Calculated properties

HISS predicts that SiO2/GaN(1-100) interface with a nearby nitrogen vacancy (1.8 Å into the GaN from interface 2, at a site bonded to 4 Ga) (remark: one site in one model; the defect moves or rebonds away from this site; a charge may be bound only by the small cell; the same calculation in HSE06 missed its lab check) has a trap energy ET − EV for the +2/+1 transition, with respect to the GaN valence band of 0.72 eV.
TASK gives interstitial H in the near-interface region of the Al2O3/GaN(0001) system (1.3 Å into the GaN from interface 1, the Ga face, (0001), of GaN against Al2O3, bonded to 1 N at charge +1, bonded to 1 Ga at charge -1) (remark: one site in one model; its depth differs with its charge; the same calculation in HSE06 missed its lab check) a trap energy ET − EV for the +1/-1 transition, with respect to the GaN valence band of 2.07 eV.